the Σ33 (714)[11-2] symmetric tilt grain boundary in CsCl-type IrAl | PBEsol (remark: not checked against measurements) | work of separation 3.42 J/m²
F-intercalated hcp Ru(0001) / hcp Ru(0001) junction at 3.5 F atoms per nm², layers listed bottom to top, close-packed directions aligned | r²SCAN (remark: this method missed its lab check; an idealized interface; the parted faces rebuild) | work of separation (at the weakest cut) 3.69 J/m²
Σ27 (115)[1-10] symmetric tilt grain boundary in CsCl-type RuAl | RPBE (remark: not checked against measurements) | work of separation 3.16 J/m²
the (120) twin boundary in C54 TiSi2, with a the shortest axis and c the longest | r²SCAN (remark: not checked against measurements; a lower structure may exist) | work of separation 2.85 J/m²
Σ87 (11 -7 2)[11-2] symmetric tilt grain boundary in bcc W | RPBE (remark: not checked against measurements) | work of separation 4.26 J/m²
Σ17 (223)/[1-10] symmetrical tilt boundary in FCC Cu | PBEsol (remark: not checked against measurements; may depend on the cell's size) | work of separation 2.92 J/m²
Σ5 (110)/(7-10)[001] asymmetric tilt grain boundary in diamond-cubic Si | PBEsol (remark: not checked against measurements) | work of separation 2.69 J/m²
Mo/O/Mo sandwich with bcc (110) leads and an O coverage of 44.5 atoms/nm², layers listed bottom to top, close-packed directions aligned | RPBE (remark: the same calculation in r2SCAN missed its lab check; an idealized interface; the parted faces rebuild; a small or negative work is unsure; a lower structure may exist) | work of separation (at the weakest cut) -0.04 J/m²
the D022 Al3Nb(112) / 2.4 O atoms per nm² / D022 Al3Nb(112) junction, listed from the bottom up, close-packed rows parallel, the two leads aligned | r²SCAN (remark: this method missed its lab check; an idealized interface) | work of separation (at the weakest cut) 2.74 J/m²
3.5 F atoms per nm² between two MnP-type NiSi(010) crystals, layers listed bottom to top, close-packed directions aligned | PBEsol (remark: the same calculation in r2SCAN missed its lab check; an idealized interface; the parted faces rebuild) | work of separation (at the weakest cut) 2.48 J/m²
Σ67 (776)[1-10] symmetric tilt grain boundary in bcc Ta | r²SCAN (remark: not checked against measurements; may depend on the cell's size) | work of separation 4.43 J/m²
the (31-43) twin boundary in hcp Ti | RPBE (remark: not checked against measurements; may depend on the cell's size; the boundary is a wide layer) | work of separation 3.06 J/m²
Σ21 (541)[-111] symmetric tilt grain boundary in bcc Nb | r²SCAN (remark: not checked against measurements; may depend on the cell's size) | work of separation 3.83 J/m²
(21-34) twin boundary in WC-type TaN | PBEsol (remark: not checked against measurements; a lower structure may exist; the cut leaves faces that lie above the crystal's plain ones) | work of separation 4.27 J/m²
Σ43 (335)[1-10] symmetric tilt grain boundary in CsCl-type NiAl | PBEsol (remark: not checked against measurements; a lower structure may exist; the cut leaves faces that lie above the crystal's plain ones; may depend on the cell's size) | work of separation 3.82 J/m²
Σ65 (740)[001] symmetric tilt grain boundary in fcc Ir | r²SCAN (remark: not checked against measurements) | work of separation 4.70 J/m²